Crystal  Symmetry  Case  Method  Remark  Result
rhombohedral InGa₄Al₃P₈  R3m  -  HSE06  -  theoretical energy band gap 1.74 eV
orthorhombic Mg₃SrO₄  Cmmm  -  HSE06  -  theoretical energy band gap 4.87 eV
tetragonal Si₃GeSn₂  I4̄m2  -  LDA  -  lowest zone-center optical phonon frequency (negative if imaginary) 62.33 cm-1
orthorhombic In₂Te  Cmcm  -1% (100) biaxial strain  vdW-DF-cx  -  mean atomic volume 30.3 Å^3/atom
orthorhombic Hf₃V₂In  Cmmm  -  r²SCAN  -  net magnetization 0.82 Bohr magnetons per atom
hexagonal BaCaOSe  P6₃mc  -  HSE06  -  lowest zone-center optical phonon frequency (negative if imaginary) 48.71 cm-1
tetragonal Pb₄CdS₃Se₂  I4mm  -  r²SCAN  -  E_form -0.67 eV/atom
cubic TaNb₆Au  Pm3̄  -  HSE06  doubtful: the average over energy may be far from the value at the Fermi level itself, and can even change the other way  N(E) within ~0.2 eV of E_F 1.085 states/eV per atom